{"formula": "C on the O sublattice in amorphous HfO2/amorphous SiO2 between TiN(001) electrodes with 1.7 excess O per square nanometre", "case": "in the electrode's outer plane at interface 2 (with the amorphous SiO2), at a site bonded to 1 Si + 1 Ti, 8.6×10¹³ per cm²", "xc": "LAK", "remark": "one site in one model; the defect moves or rebonds away from this site; includes a wider rearrangement of the stack; not checked against measurements", "E_form at the electrode EF vs. graphite and molecular O2 [eV]": 6.75}